When C20H20CuN10O8 (space group P-1) is calculated with r2SCAN+rVV10, the n(N 2p) per atom summed over filled states is 3.3, the mean energy of the filled nitrogen 2p states measured from the valence band edge is -5.78 eV, the n(H 1s) per atom summed over filled states is 0.6 and the mean energy of the filled hydrogen 1s states measured from the valence band edge is -6.92 eV.